First-principles data

Calculations on a slab model of the orthorhombic Pca21 HfO2 (010) surface (free-standing, 6 cation layers) (polar axis c, 2×1 cell, bare, doped with 2 Al for Hf and 1 O vacancy per 53 Å² cell, dopants in the outermost cation layer at the face with the higher vacuum level before doping) with one-shot HSE06 on r2SCAN+rVV10 orbitals and geometries (remark: the same calculation in r2SCAN+rVV10 missed its lab check; the doped film is only metastable with the dopants in the middle) yield a segregation energy from the film's middle (negative if favorable) of -0.457 eV per Al. Calculations on a free-standing (110)-cut membrane of rutile-structured GeO2 (P42/mnm) comprising 6 cationic layers (unpassivated slab, 2×1 in-plane supercell, 2 Al in place of Ge and 1 missing O per 36 Å², dopants in the second cation plane) with r2SCAN+rVV10 (remark: this method missed its lab check) yield a segregation energy from the film's middle (negative if favorable) of -0.133 eV per Al.